Computed values

With DFT-r2SCAN, we obtain for BaB₂HfO₆ (R3̄) (remark: without LO-TO splitting) a highest zone-center phonon of 1263 cm⁻¹. With vdW-DF-C09, we obtain for HfMo₂Si₆ (C222) a formation energy of -0.51 eV per atom. Calculations on NaAuF₂ (P6₃/mmc) with HSE06+BSE yield a median energy of the optical transitions of 5.363 eV. With DFT-PBEsol, we obtain for Sn₃PbO₆ (R3) a volume of 17.8 Å³ per atom.